Q: What does LDA give for a sheet of NbMoS4 (space group Cm) (2 layers)?
A: The work function is 6.28 eV.

Q: What does PBE give for a 2D sheet of SnSiSSe3 (remark: doubtful)?
A: The E_vac − E_CBM is 5.60 eV.

Task: estimate the rev-vdW-DF2 result for SnZrF6 (space group P2/c).
Answer: average layer-to-layer distance 5.182 Å

Q: What does PET-OMat-S (machine-learned potential) give for Pb substituting for Ag (next to 2 Br and 4 Cl) in Ag2ClBr (space group Imma) (1 in 16)?
A: The energy of substitution is -0.52 eV.

Q: What does PBE give for the (11-20) surface of TiTa2NbC4 (space group R3m) (7.9 Å film)?
A: The density of states within about 0.2 eV of the Fermi energy is 0.363 states/eV per atom.

Q: What does PBEsol give for a neutral missing Ge atom (v_Ge) in a sheet of GeBiSbTe4 (28 atoms/cell)?
A: The thickness excluding van der Waals radii is 10.90 Å, the average outward relaxation of the first-neighbor shell around the defect is -0.250 Å and the maximum displacement of a host atom from its unrelaxed position is 0.264 Å.

Task: estimate the LDA result for a 2D sheet of ZrTiTe2P (remark: doubtful: it includes the strain energy of another functional's geometry).
Answer: formation enthalpy -1.01 eV per atom

Task: estimate the r2SCAN result for trigonal ReMo2O9 (space group P-3m1, trigonal).
Answer: formation enthalpy -1.92 eV per atom

Task: estimate the PBEsol result for rhombohedral GeSi7 (space group R3, rhombohedral).
Answer: cell length a 9.410 Å and cell parameter along the c axis 5.751 Å

Q: What does rev-vdW-DF2 give for a neutral Zr self-interstitial (Zr_i) in trigonal ZrTiS4 (space group P-3m1, trigonal) (biaxially strained by +1% in the (0001) plane, cell of 24 atoms) (remark: doubtful)?
A: The total magnetic moment per cell is 0.225 μ_B and the maximum site-projected spin moment is 0.053 μ_B.

Q: What does PBE+D3(BJ) give for the (11-20) surface plane of rhombohedral Hg2Zn3S4Se (space group R3m, rhombohedral) (slab thickness = 7.9 Å)?
A: The E_vac − E_CBM is 4.26 eV.

Task: estimate the PBEsol result for cubic LuN (space group Fm-3m, cubic).
Answer: cell length a 4.699 Å, density ρ 12.10 g/cc, nearest-neighbor distance averaged over all atoms 2.349 Å and smallest interatomic separation 2.349 Å
Measurements on LuN (Fm-3m) find a = 4.766 Å (rock-salt) and a density of 11.6 g/cm³.

Task: estimate the HSE06@PBE result for a sheet of BN (space group Fmm2) (2 layers).
Answer: valence band maximum below the vacuum level 6.56 eV

Q: What does LDA give for a 2D sheet of rhombohedral GeBi2Te4 (space group R-3m, rhombohedral) (1-layer slab) (remark: doubtful: it includes the strain energy of another functional's geometry)?
A: The formation enthalpy is -0.12 eV per atom.

Q: What does PBE+D3(BJ) give for orthorhombic Fe4SeTe3 (space group Amm2, orthorhombic)?
A: The density of states within about 0.2 eV of the Fermi energy is 0.660 states/eV per atom, the near-E_F spin polarization is 22.62 % and the maximum site-projected spin moment is 1.949 μ_B.

Q: What does PBEsol give for the (0001) surface of trigonal Te (space group P3121) (6.0 Å film)?
A: The valence band maximum below the vacuum level is 5.40 eV.
As measured, Te (P3121) has an ionisation energy of 4.9 eV (photoemission threshold).